First-principles data

AuSb (space group Fm-3m), (110) slab, 4.0 Å film / r2SCAN / density of states within about 0.2 eV of the Fermi level: 0.766 states/eV per atom
Pt2Co (space group P-62m), (10-10) slab, 18.9 Å film / PBEsol / mean distance to the nearest neighbour: 2.576 Å / distance between the film's outermost nuclei: 17.09 Å / shortest distance between two atoms: 2.516 Å
Pd6TaTe (space group P4/mmm) / optB88-vdW / density of states within about 0.4 eV of the Fermi level: 0.532 states/eV per atom
Al2Ni (space group Immm), (100) slab, 4.7 Å film / PBEsol / density of states within about 0.2 eV of the Fermi level: 0.373 states/eV per atom